## Sr5Ga2Sb [No. 69], V_Sr^{×} center (14-fold site), 32 atoms per supercell, pure elements as reference
PBEsol results
defect formation energy: 0.98 eV

## HfZr3Zn8 [P3m1], neutral Zn vacancy (site 1 of 4), 36-atom cell, from the pure elements
HSE06 results
remark: doubtful: it includes the strain energy of another functional's geometry
defect formation energy: 2.00 eV

## ordered In0.25Al0.75As [No. 115], V_Al^{×} center (site 1 of 3), 32 atoms per supercell, pure elements as reference
PBEsol results
defect formation energy: 3.62 eV

## Ni4AuAl3 [No. 123], Ni_Al^{×} center (site 3 of 3), 32 atoms per supercell, pure elements as reference
MACE-MPA-0 (machine-learned potential) results
defect formation energy: 1.34 eV

## TiMo3S2Te6 [P3m1], neutral S vacancy (site 1 of 2), 36-atom cell, from the pure elements
PET-OMAD-S (machine-learned potential) results
remark: doubtful: it includes the strain energy of another functional's geometry
defect formation energy: 2.72 eV

## In4P3Sb [P1], neutral In vacancy (site 3 of 4), 32-atom cell, from the pure elements
r²SCAN+D3(BJ) results
defect formation energy: 2.67 eV

## Nb15In [No. 221], V_Nb^{×} center (site 4 of 4), indium-rich, 32 atoms/cell
r2SCAN results
defect formation energy: 2.75 eV

## ordered In0.25Al0.75As0.125Sb0.875 [No. 156], Sb_In^{×} center (next to 3 As and 1 Sb), 48 atoms per supercell, pure elements as reference
r2SCAN results
defect formation energy: 1.84 eV

## Ba2Se3 [No. 36], Se_i^{×} center, selenium-rich, 30 atoms/cell
PET-OMAD-S (machine-learned potential) results
defect formation energy: -0.13 eV

## Sr2PrSbO6 [P21/c], neutral Pr vacancy, 40-atom cell, from the pure elements
MACE-MPA-0 (machine-learned potential) results
defect formation energy: 10.44 eV

## ordered Cs0.5Rb0.5S [No. 44], V_Rb^{×} center, 32 atoms per supercell, pure elements as reference
MACE-MPA-0 (machine-learned potential) results
defect formation energy: 1.59 eV

## Ga5N4P [R3m], neutral Ga vacancy (site 2 of 5), 30-atom cell, from the pure elements
LDA results
remark: doubtful: it includes the strain energy of another functional's geometry
defect formation energy: 5.99 eV